Calculated properties

| Formula | Symmetry | System | Method | Remark | Result |
|---|---|---|---|---|---|
| CuAl2-type AgIn2 | - | -3% biaxial strain in the (001) plane, other dimensions held | r2SCAN meta-GGA | - | density of states N(E) averaged over approximately EF ± 0.2 eV 0.350 states/eV per atom; mean in-plane stress (negative in compression) -5.270 GPa |
| tetragonal YFe2GeSi | I4mm | - | HSE12s | doubtful: the cell isn't fully relaxed | density of states N(E) averaged over approximately EF ± 0.2 eV 0.471 states/eV per atom; electron spin polarization in an energy window around EF -56.01 %; maximum site-projected spin moment 3.257 Bohr magnetons |
| tetragonal Ir3Ga2Al | P4/mmm | +1.5% biaxial strain in the (001) plane | SCAN | doubtful: the average over energy may be far from the value at the Fermi level itself, and can even change the other way | density of states N(E) averaged over approximately EF ± 0.2 eV 0.473 states/eV per atom |
| alpha-Sn | Fd-3m | -1% uniaxial strain along [110] | DFT (PBEsol) | - | density of states N(E) averaged over approximately EF ± 0.2 eV 0.070 states/eV per atom; strain energy 0.621 meV per atom; uniaxial stress σ (positive in tension) -0.495 GPa |
| orthorhombic ordered TiSi0.5Ge1.5 | Amm2 | - | DFT-LDA | - | density of states N(E) averaged over approximately EF ± 0.2 eV 0.887 states/eV per atom |
| tetragonal Ta2RhNiCu2Al2 | P-4m2 | on the lattice of Hf2RhNiCu2Al2 | DFT (PBEsol) | - | density of states N(E) averaged over approximately EF ± 0.2 eV 0.347 states/eV per atom |
| trigonal TiNb2WN4 | P3m1 | - | rev-vdW-DF2 | - | density of states N(E) averaged over approximately EF ± 0.2 eV 0.289 states/eV per atom |
| GeSe2 | P63mc | -4.5% biaxial strain in the (0001) plane | vdW-DF-cx | - | density of states N(E) averaged over approximately EF ± 0.2 eV 0.319 states/eV per atom; strain energy 35.72 meV per atom; mean in-plane stress (negative in compression) -6.168 GPa |
| trigonal Mo2MnS2Se4 | P3m1 | - | r2SCAN meta-GGA | not the ground state | density of states N(E) averaged over approximately EF ± 0.2 eV 0.192 states/eV per atom; electron spin polarization in an energy window around EF 87.85 %; maximum site-projected spin moment 3.332 Bohr magnetons |
| cubic Pd7Co | Fm-3m | - | DFT-LDA | - | density of states N(E) averaged over approximately EF ± 0.2 eV 1.682 states/eV per atom; electron spin polarization in an energy window around EF -37.31 %; maximum site-projected spin moment 2.044 Bohr magnetons |
| W2B3 | Imm2 | - | HSE06 hybrid DFT | - | density of states N(E) averaged over approximately EF ± 0.2 eV 0.213 states/eV per atom; Voigt–Reuss–Hill shear modulus 254.9 GPa; polycrystalline Young's modulus (Hill) 616.6 GPa; isotropic Poisson ratio (VRH) 0.209; longitudinal sound velocity vl (polycrystalline) 7.083 km/s; vt (polycrystal) 4.295 km/s |
| Y2ZrAs3 | I4/mmm | - | N12 | - | density of states N(E) averaged over approximately EF ± 0.2 eV 0.284 states/eV per atom |
| tetragonal ordered Hf0.5Zr1.5Cu | P4mm | on the lattice of HfZr3Au2 | vdW-DF-cx | - | density of states N(E) averaged over approximately EF ± 0.2 eV 0.659 states/eV per atom |
| orthorhombic Au3Si | Cmmm | - | WC | - | density of states N(E) averaged over approximately EF ± 0.2 eV 0.449 states/eV per atom; mean magnitude of the group velocity on the Fermi surface 7.091 10⁵ m/s |
| orthorhombic Y2ScIn2 | Immm | - | LDA (VWN) | - | density of states N(E) averaged over approximately EF ± 0.2 eV 1.119 states/eV per atom |
| tetragonal CaAuSi3 | I4mm | on the lattice of CaCuSi3 | DFT-LDA | - | density of states N(E) averaged over approximately EF ± 0.2 eV 0.241 states/eV per atom |
| tetragonal YV2Ga2 | I4/mmm | at 5 GPa | r2SCAN meta-GGA | - | density of states N(E) averaged over approximately EF ± 0.2 eV 0.874 states/eV per atom |
| MgAgZn2 | P4/mmm | - | HSE06 hybrid DFT | - | density of states N(E) averaged over approximately EF ± 0.2 eV 0.273 states/eV per atom; mean magnitude of the group velocity on the Fermi surface 12.58 10⁵ m/s |
| tetragonal BaAl3Si | I4mm | - | rev-vdW-DF2 | - | density of states N(E) averaged over approximately EF ± 0.2 eV 0.329 states/eV per atom |
| B33 HfPt | Cmcm | - | DFT (PBEsol) | - | density of states N(E) averaged over approximately EF ± 0.2 eV 0.444 states/eV per atom; mean magnitude of the group velocity on the Fermi surface 4.519 10⁵ m/s; Voigt–Reuss–Hill shear modulus 61.45 GPa; polycrystalline Young's modulus (Hill) 166.8 GPa; isotropic Poisson ratio (VRH) 0.358; longitudinal sound velocity vl (polycrystalline) 4.034 km/s |
| Y2TiInN | P4/mmm | - | rev-vdW-DF2 | - | density of states N(E) averaged over approximately EF ± 0.2 eV 0.651 states/eV per atom; electron spin polarization in an energy window around EF 16.08 %; maximum site-projected spin moment 0.769 Bohr magnetons |
| cubic AuIn | Pm-3m | - | PBEsol+SOC | - | density of states N(E) averaged over approximately EF ± 0.2 eV 0.431 states/eV per atom |
| orthorhombic Au3Cu5 | Cmmm | - | DFT (PBEsol) | - | density of states N(E) averaged over approximately EF ± 0.2 eV 0.293 states/eV per atom |
| rhombohedral CuGaSn2O6 | R3 | - | BEEF-vdW | doubtful: the average over energy may be far from the value at the Fermi level itself, and can even change the other way | density of states N(E) averaged over approximately EF ± 0.2 eV 0.800 states/eV per atom |
| orthorhombic ZrPdAl2 | Cmcm | - | DFT (PBEsol) | - | density of states N(E) averaged over approximately EF ± 0.2 eV 0.431 states/eV per atom; Voigt–Reuss–Hill shear modulus 68.25 GPa; polycrystalline Young's modulus (Hill) 175.5 GPa; isotropic Poisson ratio (VRH) 0.286; longitudinal sound velocity vl (polycrystalline) 6.047 km/s; vt (polycrystal) 3.312 km/s |
| tetragonal Co2AuCu | P4/mmm | - | DFT (PBEsol) | - | density of states N(E) averaged over approximately EF ± 0.2 eV 1.125 states/eV per atom; mean magnitude of the group velocity on the Fermi surface 2.587 10⁵ m/s; electron spin polarization in an energy window around EF -77.43 %; Voigt–Reuss–Hill shear modulus 72.42 GPa; polycrystalline Young's modulus (Hill) 193.4 GPa; second-order elastic constant C11 255.3 GPa |
| Y3CuZn2 | P-3m1 | on the lattice of Y3AuZn2 | DFT-LDA | - | density of states N(E) averaged over approximately EF ± 0.2 eV 1.078 states/eV per atom |
| tetragonal Y2AgGa | P4/mmm | - | MS2 | - | density of states N(E) averaged over approximately EF ± 0.2 eV 0.642 states/eV per atom; mean magnitude of the group velocity on the Fermi surface 3.884 10⁵ m/s |
| rhombohedral Mo2AuC | R-3m | - | r2SCAN meta-GGA | - | density of states N(E) averaged over approximately EF ± 0.2 eV 0.608 states/eV per atom; mean magnitude of the group velocity on the Fermi surface 4.219 10⁵ m/s; unscreened plasma energy averaged over polarisation directions 4.815 eV; ωp (basal plane) 4.691 eV; ħω_p,c 5.054 eV; direction-averaged resistivity scaling figure of merit (ρ0λ) 9.951 10⁻¹⁶ Ω m² |
| cubic Ti3PtN | Pm-3m | - | OFR2 | - | density of states N(E) averaged over approximately EF ± 0.2 eV 0.628 states/eV per atom |
| orthorhombic WAu | Cmme | on the lattice of NbAu | r2SCAN meta-GGA | - | density of states N(E) averaged over approximately EF ± 0.2 eV 0.673 states/eV per atom; mean magnitude of the group velocity on the Fermi surface 5.344 10⁵ m/s |
| Sc4C2SbP | P-6m2 | - | r2SCAN meta-GGA | - | density of states N(E) averaged over approximately EF ± 0.2 eV 0.218 states/eV per atom |